Simulation summary

compound & system & theory & remark & core-level O 1s binding energy (from the vacuum level of the adsorbate-free surface, calibrated to one measured line) [eV] & core-level O 1s binding-energy shift (relative to the substrate's own line) [eV] \\
\hline
clean monoclinic ZrO$_2$($\bar{1}$11) surface & surface O atom (bonded to 2 Zr, and to Si of the adsorbate; 0.1 Å above the adsorbate-free surface's top heavy atom) beside intact adsorbed Si2Cl6, coverage 0.75 per nm² & HSE06 ΔSCF on r²SCAN+rVV10 geometries & its lab check passed, but had no case like this; at best metastable, as a reacted form is lower & 535.60 & 0.43 \\